Computed values

When the scandium titanium selenide Sc4TiSe3 (Cmmm, #65) is calculated with DFT-LDA (remark: not the ground state; doubtful: it includes the strain energy of another functional's geometry), the enthalpy of formation is -0.98 eV/atom.
When Ba3SeO6 (R-3, #148) is calculated with AM05 (remark: doubtful: it includes the strain energy of another functional's geometry), the enthalpy of formation is -2.02 eV/atom.
When the Zn-Li compound ZnLi7 (Fm-3m, #225) is calculated with HSE (remark: doubtful: it includes the strain energy of another functional's geometry), the enthalpy of formation is -0.03 eV/atom.
When Pb7S3SeTe3 (R3m) is calculated with GGA-PBEsol, the enthalpy of formation is -0.46 eV/atom.
We ran HSE on ScSbS (P4/nmm, #129) (remark: doubtful: it includes the strain energy of another functional's geometry) and found that its enthalpy of formation is -1.20 eV/atom.
We ran HSE on SnZrSe3Te (Pm, #6) (remark: doubtful: it includes the strain energy of another functional's geometry) and found that its enthalpy of formation is -0.82 eV/atom.
When Mg2AgAlTe4 (I-42m) is calculated with MACE-MPA-0 (machine-learned potential), the enthalpy of formation is -0.64 eV/atom.
We ran DFT-LDA on the Mn-Fe-Ga compound MnFe3Ga4 (P4/mmm, #123) and found that its enthalpy of formation is -0.16 eV/atom.